Calculated properties

crystal & symmetry & case & method & result \\
\hline
cubic tin tetrafluoride (SnF4) & I-43m & pressure: 6 GPa & r2SCAN meta-GGA & computed bandgap 2.4 eV \\
Al2GeSe & I-42d & - & DFT-LDA & single-crystal elastic constant C13 46.34 GPa; single-crystal elastic constant C33 97.70 GPa; single-crystal elastic constant C44 43.45 GPa; polycrystalline Poisson's ratio ν (Hill average) 0.270; longitudinal sound velocity vl (polycrystalline) 5.406 km s⁻¹; polycrystalline transverse sound velocity 3.033 km s⁻¹ \\
rhombohedral cadmium germanium nitride (CdGeN2) & R3m & - & rev-vdW-DF2 & volume 14 A^3/atom \\
rhombohedral Cd4HgSTe4 & R3m & - & DFT (PBEsol) & volume 32 A^3/atom \\